fluorinated α-Al2O3(0001), θ(F) = 10.2 nm⁻², reaction Al* + 3 F* + Al(CH3)3(g) → Al vacancy + AlF2(CH3)(g) + AlF(CH3)2(g) at a top Al atom (originally bonded to 3 F and 3 O), 1.37 nm² supercell with the surface rebuilt
functional: rev-vdW-DF2//r²SCAN+rVV10
remark: r2SCAN+rVV10 missed its lab check on which materials etch; the surface has many rebuilt forms, and lower ones may exist
overall energy of reaction per atom etched: 3.65 eV

fluorinated m-ZrO2(-111) with 18.0 F/nm², reaction Zr* + 4 F* + 2 HCl(g) → Zr vacancy + ZrF2Cl2(g) + 2 HF(g) at a top Zr atom (originally bonded to 6 F; already out on the surface, 6.4 Å from its lattice site), 1.33 nm² supercell with the surface rebuilt
functional: r²SCAN+rVV10
remark: this method missed its lab check on which materials etch; the surface has many rebuilt forms, and lower ones may exist; the surface is metastable, as it has a lower form
overall energy of reaction per atom etched: 2.92 eV

bulk SnF4 in I4/mmm, etch reaction SnF4(s) + 2 CH3SH(g) → SnF2(SCH3)2(g) + 2 HF(g)
functional: rev-vdW-DF2//r²SCAN+rVV10
remark: only r2SCAN+rVV10 has a lab check's verdict
overall energy of reaction per atom etched: 0.85 eV

solid CaF2 in Fm-3m, etch reaction CaF2(s) + 2 CH3OH(g) → Ca(OCH3)2(g) + 2 HF(g)
functional: HSE06-D3(BJ)//r²SCAN+rVV10
remark: only r2SCAN+rVV10 has a lab check's verdict
overall energy of reaction per atom etched: 5.84 eV

GaF3(01-12) at its sixfold site, reaction Ga* + 3 F* + 3 Si(CH3)3(OCH3)(g) → Ga vacancy + Ga(OCH3)3(g) + 3 SiF(CH3)3(g) at a top Ga atom (originally bonded to 6 F), 2.01 nm² cell
functional: ωB97M-V//r²SCAN+rVV10
remark: r2SCAN+rVV10 missed its lab check on which materials etch
overall energy of reaction per atom etched: 3.63 eV

glassy HfOF2, reaction Hf* + 4 F* + 3 C2H6(g) → Hf vacancy + HfF(C2H5)3(g) + 3 HF(g) at a top Hf atom (originally bonded to 6 F), surface area of 1.39 nm² per cell
functional: RPBE//r²SCAN+rVV10
remark: r2SCAN+rVV10 missed its lab check on which materials etch; one site of one small amorphous model
overall energy of reaction per atom etched: 8.24 eV

solid InF3 in R-3c, etch reaction InF3(s) + iPrOH(g) → InF2(OiPr)(g) + HF(g)
functional: rev-vdW-DF2//r²SCAN+rVV10
remark: only r2SCAN+rVV10 has a lab check's verdict
overall energy of reaction per atom etched: 3.05 eV

LaCl3 (10-10), reaction La* + 3 Cl* + 2 H2(g) → La vacancy + LaH2Cl(g) + 2 HCl(g) at a top La atom (originally bonded to 8 Cl), surface area of 1.96 nm² per cell
functional: HSE06-D3(BJ)//r²SCAN+rVV10
remark: r2SCAN+rVV10 missed its lab check on which materials etch
overall energy of reaction per atom etched: 9.87 eV

NiF2 (110), reaction Ni* + 2 F* + 2 Ga(NMe2)3(g) → Ni vacancy + Ni(NMe2)2(g) + 2 GaF(NMe2)2(g) at a top Ni atom (originally bonded to 5 F), surface area of 1.20 nm² per cell
functional: rev-vdW-DF2//r²SCAN+rVV10
remark: r2SCAN+rVV10 missed its lab check on which materials etch; its electronic state is in doubt
overall energy of reaction per atom etched: 2.58 eV

5-fold site of α-AlF3(01-12), reaction Al* + 3 F* + 2 N2H4(g) → Al vacancy + AlF3(N2H4)2(g) at a top Al atom (originally bonded to 5 F), surface area of 1.92 nm² per cell
functional: RPBE//r²SCAN+rVV10
remark: not checked against measurements
overall energy of reaction per atom etched: 1.12 eV

δ-phase ZnCl2(100), reaction Zn* + 2 Cl* + 2 SMe2(g) → Zn vacancy + ZnCl2(SMe2)2(g) at a top Zn atom (originally bonded to 4 Cl), surface area of 1.82 nm² per cell
functional: rev-vdW-DF2//r²SCAN+rVV10
remark: not checked against measurements
overall energy of reaction per atom etched: 0.73 eV

MnCl2 (10-14), reaction Mn* + 2 Cl* + 2 CH3CN(g) → Mn vacancy + MnCl2(CH3CN)2(g) at a top Mn atom (originally bonded to 5 Cl), surface area of 1.58 nm² per cell
functional: rev-vdW-DF2//r²SCAN+rVV10
remark: not checked against measurements
overall energy of reaction per atom etched: 0.86 eV

solid CdF2 in Fm-3m, etch reaction CdF2(s) + C2H6(g) → CdF(C2H5)(g) + HF(g)
functional: r²SCAN+rVV10
overall energy of reaction per atom etched: 3.85 eV

ZrF4 (β polymorph), (-111) surface, reaction Zr* + 4 F* + 3 Si(CH3)3(OCH3)(g) → Zr vacancy + ZrF(OCH3)3(g) + 3 SiF(CH3)3(g) at a top Zr atom (originally bonded to 6 F), surface area of 1.80 nm² per cell
functional: rev-vdW-DF2//r²SCAN+rVV10
remark: r2SCAN+rVV10 missed its lab check on which materials etch
overall energy of reaction per atom etched: 1.78 eV

solid BaF2 in Fm-3m, etch reaction BaF2(s) + HCl(g) → BaFCl(g) + HF(g)
functional: rev-vdW-DF2//r²SCAN+rVV10
remark: only r2SCAN+rVV10 has a lab check's verdict
overall energy of reaction per atom etched: 3.49 eV

ScF3(100) at its fivefold site, reaction Sc* + 3 F* + N2H4(g) → Sc vacancy + ScF3(N2H4)(g) at a top Sc atom (originally bonded to 5 F), surface area of 1.62 nm² per cell
functional: RPBE//r²SCAN+rVV10
remark: not checked against measurements; includes a rearrangement of the surface; the vacancy's form may be peculiar to r2SCAN+rVV10
overall energy of reaction per atom etched: 3.45 eV

glassy ZrF4, reaction Zr* + 4 F* + 3 C2H6(g) → Zr vacancy + ZrF(C2H5)3(g) + 3 HF(g) at a top Zr atom (originally bonded to 6 F), surface area of 1.39 nm² per cell
functional: ωB97M-V//r²SCAN+rVV10
remark: r2SCAN+rVV10 missed its lab check on which materials etch; one site of one small amorphous model
overall energy of reaction per atom etched: 10.49 eV

bare β-Ga2O3(010), reaction Ga* + 3 HCl(g) + 2 PEt3(g) → Ga vacancy holding 3 H + GaCl3(PEt3)2(g) at a top Ga atom (originally bonded to 3 O), 1.37 nm² cell
functional: RPBE//r²SCAN+rVV10
remark: not checked against measurements; the surface is metastable, as it has a lower form
overall energy of reaction per atom etched: -5.00 eV